Computed values

Formula	Case	Functional	Shortest Ir(adsorbate)–Ir(surface) bond length [Å]	d(C_ads–Ir_surf), shortest [Å]	Maximum C-C bond length within the adsorbate [Å]	Maximum Ir–O bond distance in the adsorbate [Å]	Maximum C–O bond distance in the adsorbate [Å]	Iridium–carbon bond length in the adsorbate [Å]
Ir(acac)(CO)2 adsorbed on Ir(111) precovered with 6.2 CH3 per nm²	1.61 nm² cell, acac: acetylacetonate	rev-vdW-DF2	2.60	1.94	1.50	2.06	1.29	2.04